Calculated properties

Compound & Symmetry & Method & Theoretical electronic band gap Eg in the nonpolar reference state [eV] \\
\hline
Sr2VO(PO4)2 & Cc, monoclinic & r²SCAN+U & 0.85 \\